Computed values

With r²SCAN+rVV10 with HSE06 band edges, we obtain for HfSe3(001) (P2_1/m)/KTaO3(100) (Pm-3m) a valence band step from KTaO3 to HfSe3 of 0.23 eV and a conduction band step from KTaO3 to HfSe3 of -2.37 eV.
With dielectric-dependent PBE0, we obtain for a Ba0.6Al0.4O1.2 gate dielectric on InGaAs2 (remark: a learned potential made the glass; this method failed its lab check) a theoretical energy gap of the insulator of 5.358 eV.
With r²SCAN+rVV10, we obtain for Fm-3m TaN(100) on P4/nmm BiOBr(001) (remark: this method failed a lab check: work of separation) a work of separation per unit area of 0.58 J m⁻².
Calculations on MgGeAs2(110) (I-42d)/Ge(110) (Fd-3m) with r²SCAN+rVV10 (remark: not checked against measurements) yield a valence band step from Ge to MgGeAs2 of -0.86 eV and a conduction band step from Ge to MgGeAs2 of -0.01 eV.
With r²SCAN+rVV10 with HSE06 band edges, we obtain for P42/nmc HfO2(001) on P42/mnm RuIn3(001) a valence band step from RuIn3 to HfO2 of -4.73 eV and a conduction band step from RuIn3 to HfO2 of 1.01 eV.
Calculations on Mg4Nb2O9(0001) (P-3c1) deposited on CdTe(111)B (F-43m) with r²SCAN+rVV10 yield a work of separation per unit area of 0.75 J m⁻², a minimum interfacial distance of 2.23 angstrom and an interfacial dipole of -0.49 eV.
With r²SCAN+rVV10, we obtain for P6/mmm ThNi2(10-11) on R-3m Bi3Se4(0001) a work of separation per unit area of 2.22 J m⁻², a minimum interfacial distance of 2.31 angstrom and a V_CPD of -1.34 eV.
Calculations on a film of Al(111) on ZrO2(001) (tetragonal zirconia structure) with r²SCAN+rVV10 yield a separation between the metal and substrate slabs of 1.86 angstrom.
Calculations on Ba3As2O8(0001) (R-3m) deposited on ScAlN2(100) (Pmc2_1) [wurtzite (11-20)] with r²SCAN+rVV10 yield a work of separation per unit area of 0.75 J m⁻², a minimum interfacial distance of 2.26 angstrom and an interfacial dipole of -2.16 eV.
With r²SCAN+rVV10, we obtain for YGe(010) (Cmcm) deposited on CaSO4(100) (Cmcm) (remark: this method failed a lab check: work of separation) a work of separation per unit area of 0.54 J m⁻².
Calculations on an In0.3125Al0.5Ga0.1875As/In0.625Al0.375As heterostructure grown on InP(110) with HSE06 + spin-orbit coupling yield a conduction band step from In0.3125Al0.5Ga0.1875As to In0.625Al0.375As of -0.105 eV, a valence band step from In0.625Al0.375As to In0.3125Al0.5Ga0.1875As of -0.055 eV, a theoretical band gap of In0.3125Al0.5Ga0.1875As of 1.322 eV and a theoretical band gap of In0.625Al0.375As of 1.162 eV.
Calculations on the SrGa4(101) (I4/mmm)/WS2(0001) (P6_3/mmc) contact with r²SCAN+rVV10 with HSE06 band edges (remark: this method failed a lab check: a barrier's change between two metals on one substrate) yield an n-type SBH of 0.38 eV and a p-type SBH of 1.13 eV.
Calculations on LaOS(110) (Cmce)/CaAgP(0001) (P-62m) with r²SCAN+rVV10 with HSE06 band edges yield a valence band step from CaAgP to LaOS of -1.24 eV and a conduction band step from CaAgP to LaOS of 1.13 eV.
With r²SCAN+rVV10 with HSE06 band edges, we obtain for Pmmn Cu3Sn(001) on P4/nmm ThOTe(001) (remark: this method failed a lab check: a barrier's change between two metals on one substrate) an n-type SBH of -0.05 eV and a p-type SBH of 0.59 eV.
With r²SCAN+rVV10 with HSE06 band edges, we obtain for MgMoN2(0001) (P6_3/mmc)/RbBr(100) (Fm-3m) a valence band step from RbBr to MgMoN2 of 5.63 eV and a conduction band step from RbBr to MgMoN2 of 1.55 eV.
With r2SCAN, we obtain for the Mo3Pd/HfO2 interface (remark: a learned potential made the glass) a Φm,vac (separated metal slab) of 4.126 eV and a W_sep (unrelaxed) of 2.337 J m⁻².